DFT results

Crystal  Symmetry  Case  Method  Remark  Result
monoclinic HfO2  P21/c  Ca on Hf's site next to Ti on Hf's site, charge -1, spin 1/2, about C1 symmetry  r²SCAN on HSE06 geometries  this charge is never the stable one  net spin on all the Ca atoms 0.01 electrons; net spin on all the Hf atoms -0.02 electrons; net spin on all the O atoms 1.04 electrons; net spin on all the Ti atoms -0.02 electrons
alpha-cristobalite SiO$_{2}$ (101) surface carrying 4.9 × 10¹⁴ single silanols/cm²  -  band of the Si-O stretch of O bonded to Si and Zr (one mode per cell) at the reacting site before the step Zr-O-H* + HfCl4 → Zr-O-HfCl3* + HCl (earlier: ZrCl4 binds at O-H and loses Cl as HCl, then H2O replaces the grafted group's Cl with OH, releasing HCl (three times)), 1.6 nm² surface cell  rev-vdW-DF2  not checked against measurements  infrared intensity (per cell, field normal to the surface) 490 km/mol